DFT results

Calculations on BaCa3Te4 (space group #123) with HSE06 yield a mean atomic volume of 35.6 A^3/atom.